| Compound | Space group | Case | Theory | Length of each of the 2 shortest H–In contacts, counting neighbors of H and of its unrelaxed position [angstrom] | H–In distance (3rd to 4th nearest In among the neighbors of H and of its initial site) [angstrom] |
|---|---|---|---|---|---|
| zincblende InAs | F-43m | H<sub>As</sub> center, relaxed off-site H, interstitial–vacancy-like configuration, defect charge +2 | DFT (r2SCAN) | 2.09 | 3.90 |